crystal, space group, system, theory, atomic volume [Å³/atom]
SnSe2O6, P21/c, -2.4% biaxial strain in the (100) plane, LDA, 14
ordered CuAlSe0.5S0.5Te, C2, +1.5% axial strain in the [010] direction, SevenNet-0+D3(BJ) (machine-learned potential), 23